Within SevenNet-0 (machine-learned potential), InGaAlP3 [P3m1] (started as P3m1 (form 2)) is found to have a ΔE relative to P3m1 (form 1) of 0.380 meV/atom.